Simulation summary

formula, space group, theory, result
trigonal MgInNpCl6, No. 163, r2SCAN+rVV10, Mg–Cl nearest-neighbor distance 2.51 angstrom; Np–Cl nearest-neighbor distance 2.75 angstrom; In–Cl nearest-neighbor distance 3.13 angstrom
orthorhombic Na3LiI4, No. 65, r2SCAN+rVV10, Li–I nearest-neighbor distance 3.07 angstrom; Na–I nearest-neighbor distance 3.15 angstrom
orthorhombic Sc2Ru5B4, No. 55, r2SCAN meta-GGA, shortest B–B bond length 1.88 angstrom; Ru–B nearest-neighbor distance 2.17 angstrom; Sc–Ru nearest-neighbor distance 2.64 angstrom
tetragonal ZrCu4Zn4, No. 139, r2SCAN meta-GGA, shortest Cu–Cu bond length 2.52 angstrom; shortest Zn–Zn bond length 2.66 angstrom; Zr–Cu nearest-neighbor distance 2.73 angstrom
monoclinic Sb2Se, No. 10, r2SCAN+rVV10, Sb–Se nearest-neighbor distance 2.87 angstrom; shortest Sb–Sb bond length 3.00 angstrom
Y3Fe, Cmcm, r2SCAN meta-GGA, Y–Fe nearest-neighbor distance 2.87 angstrom
TlBiMnF6, P-31c, r2SCAN+U, Mn–F nearest-neighbor distance 2.13 angstrom; Bi–F nearest-neighbor distance 2.28 angstrom; Tl–F nearest-neighbor distance 2.81 angstrom
monoclinic Sc6As3TeSe2, No. 12, r2SCAN meta-GGA, Sc–As nearest-neighbor distance 2.64 angstrom; Sc–Se nearest-neighbor distance 2.80 angstrom; Sc–Te nearest-neighbor distance 2.91 angstrom
orthorhombic Y6Mn2Ga, No. 71, r2SCAN meta-GGA, shortest Mn–Mn bond length 2.52 angstrom; Y–Mn nearest-neighbor distance 2.90 angstrom; Y–Ga nearest-neighbor distance 3.10 angstrom
orthorhombic NbAsO4, No. 33, r2SCAN meta-GGA, As–O nearest-neighbor distance 1.77 angstrom; Nb–O nearest-neighbor distance 1.84 angstrom
Ba3Pd3Zn8, Immm, r2SCAN meta-GGA, Pd–Zn nearest-neighbor distance 2.57 angstrom; Ba–Pd nearest-neighbor distance 3.22 angstrom; Ba–Zn nearest-neighbor distance 3.33 angstrom
triclinic C15H6BrF4N, No. 2, r2SCAN+rVV10, C–H nearest-neighbor distance 1.08 angstrom; C–N nearest-neighbor distance 1.16 angstrom; C–F nearest-neighbor distance 1.33 angstrom; shortest C–C bond length 1.35 angstrom; C–Br nearest-neighbor distance 1.87 angstrom
orthorhombic Ba2PdSi3, No. 69, r2SCAN meta-GGA, shortest Si–Si bond length 2.41 angstrom; Pd–Si nearest-neighbor distance 2.46 angstrom; Ba–Pd nearest-neighbor distance 3.46 angstrom
tetragonal Rb2Mg5Tl3, No. 139, r2SCAN meta-GGA, Mg–Tl nearest-neighbor distance 2.96 angstrom; shortest Mg–Mg bond length 3.10 angstrom; Rb–Tl nearest-neighbor distance 3.82 angstrom
monoclinic C15H12Cl2N2O3, No. 9, r2SCAN+rVV10, H–N nearest-neighbor distance 1.02 angstrom; H–O nearest-neighbor distance 1.02 angstrom; C–H nearest-neighbor distance 1.08 angstrom; C–O nearest-neighbor distance 1.23 angstrom; C–N nearest-neighbor distance 1.29 angstrom; shortest C–C bond length 1.38 angstrom
monoclinic Y8As3Se4, No. 12, r2SCAN+rVV10, Y–As nearest-neighbor distance 2.82 angstrom; Y–Se nearest-neighbor distance 2.86 angstrom